First-principles data

Q: What does r²SCAN+rVV10 give for silver on the nitrogen site in freestanding monolayer h-BN?
A: The lowest-energy charge state for a mid-gap Fermi level is 0.00 e.

Q: What does dielectric-dependent range-separated hybrid r²SCAN give for substitutional defect Si_Se in an unsupported 1T-ZrSe2 sheet one monolayer thick (remark: a further charge may be stable; a charge is only barely stable)?
A: The lowest-energy charge state for a mid-gap Fermi level is 2 e, the largest stable q (signed) is 2 e and the stable charge state, min. is -2 e.

Q: What does DFT-HSE06 give for an adjacent Nb-on-Mo and O-on-Te substitution pair in suspended monolayer 2H-MoTe2?
A: The lowest-energy charge state for a mid-gap Fermi level is -1 e, the largest stable q (signed) is 0.00 e and the stable charge state, min. is -1 e.

Q: What does rev-vdW-DF2 give for F at the S site of monolayer GeS in its puckered, phosphorene-type phase (free-standing)?
A: The lowest-energy charge state for a mid-gap Fermi level is 1 e.

Task: estimate the DFT-HSE06 result for Nb on Pd's site in free-standing monolayer PdSe2 (pentagonal) (remark: a charge is only barely stable).
Answer: lowest-energy charge state for a mid-gap Fermi level 0.00 e, largest stable q (signed) 1 e and stable charge state, min. -1 e

Task: estimate the r²SCAN+rVV10 result for Si_W+V_Se defect complex in free-standing 2H-WSe2 single layer.
Answer: lowest-energy charge state for a mid-gap Fermi level 0.00 e

Task: estimate the DFT-HSE06 result for In adatom defect on a suspended 1T-SnSe2 monolayer.
Answer: lowest-energy charge state for a mid-gap Fermi level 1 e, largest stable q (signed) 1 e and stable charge state, min. 0.00 e

Task: estimate the DFT-HSE06 result for Zn on In's site beside a vacancy of Se in free-standing monolayer InSe.
Answer: lowest-energy charge state for a mid-gap Fermi level 0.00 e, largest stable q (signed) 1 e and stable charge state, min. -1 e

Q: What does r²SCAN+rVV10 give for complex of Te_S and an adjacent in-plane V_S in a free-standing 2H-phase WS2 monolayer?
A: The lowest-energy charge state for a mid-gap Fermi level is 0.00 e.

Q: What does rev-vdW-DF2 give for Sb_Se defect in a free-standing GaSe monolayer?
A: The lowest-energy charge state for a mid-gap Fermi level is -1 e.

Q: What does rev-vdW-DF2 give for Y adatom defect on a suspended 1T-PtSe2 monolayer?
A: The lowest-energy charge state for a mid-gap Fermi level is 0.00 e.

Q: What does r²SCAN+rVV10 give for an adatom of Ni on free-standing monolayer 2H-WTe2?
A: The lowest-energy charge state for a mid-gap Fermi level is 0.00 e.

Q: What does rev-vdW-DF2 with HSE06 band edges give for an O-for-Te substitution (OTe) in alpha-GeTe (space group R3m) (atoms exchanged with reservoirs of the pure elements) (remark: not checked against measurements)?
A: The defect charge state q (EF at midgap) is -3 e.

Q: What does rev-vdW-DF2 give for F at the Se site of monolayer SnSe in its puckered, phosphorene-type phase (free-standing)?
A: The lowest-energy charge state for a mid-gap Fermi level is 1 e.

Task: estimate the rev-vdW-DF2 result for Se_S in a penta-PdS2 single layer without substrate.
Answer: lowest-energy charge state for a mid-gap Fermi level 0.00 e

Q: What does r²SCAN+rVV10 give for Si at the Ge site of monolayer GeSe in its puckered, phosphorene-type phase (free-standing)?
A: The lowest-energy charge state for a mid-gap Fermi level is 0.00 e.